DFT results

Crystal  Space group  Method  Remark  ΔEf [eV/atom]  measured
CdHg4Se2S3  C2, no. 5  r2SCAN+D3(BJ)  doubtful: it includes the strain energy of another functional's geometry  -0.33  -
Y4SiAs2Se  I-4m2, no. 119  DFT (r2SCAN)  -  -1.69  -
Pb3SeTe2  Pmmn  DFT (r2SCAN)  -  -0.56  -
TiNb2Mo  Fm-3m, no. 225  PET-OMAD-S (machine-learned potential)  -  -0.06  -
two-layer pseudowollastonite (CaSiO3)  -  hybrid DFT (HSE06)  -  -3.12  formation enthalpy = -377.4 kcal/mol (α (pseudowollastonite), 298 K)
Sc3RuGa2Al2Zn  Amm2, no. 38  vdW-DF  -  -0.60  -
CaLa3Pt2  Pmc21  DFT (r2SCAN)  -  -0.88  -
Hf3TiS8  R-3m, no. 166  PET-OMat-S+D3(BJ) (machine-learned potential)  -  -1.61  -
MgIrRhAl  F-43m, no. 216  DFT (r2SCAN)  -  -0.83  -
Zr4C2NO  Cmmm  hybrid DFT (HSE06)  -  -1.69  -
Ni2SnSb  Pmmn, no. 59  DFT-PBEsol  -  -0.33  -
Sr2Ca2Bi2S  I4/mmm, no. 139  DFT (LDA)  doubtful: it includes the strain energy of another functional's geometry  -1.35  -
FrLiMgTe2  I-4m2, no. 119  DFT-PBEsol  -  -1.04  -
LaCe2Sn3Bi6  C2/m, no. 12  hybrid DFT (HSE06)  doubtful: it includes the strain energy of another functional's geometry  -0.50  -
WCr  P4/nmm, no. 129  hybrid DFT (HSE06)  doubtful: it includes the strain energy of another functional's geometry  0.59  -
RbLiPbCl6  P312  hybrid DFT (HSE06)  -  -1.30  -
IrRh2In4  R-3m  DFT-PBEsol  -  -0.29  -
CoPt2Ni3  P3m1  DFT-PBEsol  -  0.03  -
TaNi2AlGe2  I4mm, no. 107  BEEF-vdW  -  -0.17  -
SrLaCuTe3  P21/m, no. 11  hybrid DFT (HSE06)  -  -1.47  -
Mg2Al2S3Te2  P-3m1  SCAN+rVV10  -  -1.17  -
TaNb2W3  P4/mmm, no. 123  DFT (r2SCAN)  -  -0.06  -
Ti3Ta2C4  C2/m  SCAN+rVV10  doubtful: it includes the strain energy of another functional's geometry  -0.90  -
Ni8In  I4/mmm  DFT (r2SCAN)  -  0.01  -